Simulation summary

Cd4Mg3Se2Te5 in R3m, at the lattice parameters of Hg4Mg3Se2Te5
functional: PET-MAD-S 1.6+D3(BJ) (machine-learned potential)
lowest optical phonon at the zone centre (negative if imaginary): 17.27 cm⁻¹

Sr2TeH2 in I4/mmm
functional: PET-MAD-S 1.6 (machine-learned potential)
lowest optical phonon at the zone centre (negative if imaginary): 90.80 cm⁻¹